DFT results

1. 2H-MoSe2 (P63/mmc) with As on 2.08% of the Se sites (6.7×10²⁰ cm⁻³), bulk layered crystal, periodic array of neutral dopants, at the undoped r2SCAN+rVV10 lattice, site symmetry 3m: r2SCAN+rVV10 (remark: not checked against measurements) average first-shell distance around arsenic 2.534 Å, displacement of the As atom from its ideal lattice site 0.02 Å, mean undoped-host bond length at the substitution site 2.530 Å
2. As-doped Si (Fd-3m, 3.12 at.% substitutional As, 1.5×10²¹ cm⁻³), periodic impurity array (q = 0), undoped r2SCAN latt. params., site sym. -43m: r2SCAN meta-GGA (remark: not checked against measurements) average first-shell distance around arsenic 2.425 Å, displacement of the As atom from its ideal lattice site 0.00 Å, mean undoped-host bond length at the substitution site 2.357 Å
3. 4H-SiC (P63mc) with As on 1.56% of the Si sites (7.6×10²⁰ cm⁻³), periodic array of neutral dopants, site beside 4 C (quasi-cubic), at the undoped r2SCAN lattice, site symmetry 3m: r2SCAN meta-GGA (remark: not checked against measurements; another form is close in energy, and other methods may prefer it) average first-shell distance around arsenic 1.930 Å, distance from As to its closest neighboring atom 1.929 Å, maximum nearest-neighbor (NN) distance d_max of As 1.932 Å, displacement of the As atom from its ideal lattice site 0.01 Å, mean undoped-host bond length at the substitution site 1.885 Å, average linear lattice strain if the cell were allowed to relax 0.072 %